Computed values

O₂ substituting for Se in freestanding monolayer 2H-WSe₂ by rev-vdW-DF2 => most stable charge with Fermi level in mid gap 0.00 e
Mo_W with adjacent adsorbed H in monolayer 2H-WS₂ without substrate by r²SCAN+rVV10 => most stable charge with Fermi level in mid gap 0.00 e
Re_Mo with adjacent adsorbed H in monolayer 2H-MoS₂ without substrate by r²SCAN+rVV10 => most stable charge with Fermi level in mid gap 0.00 e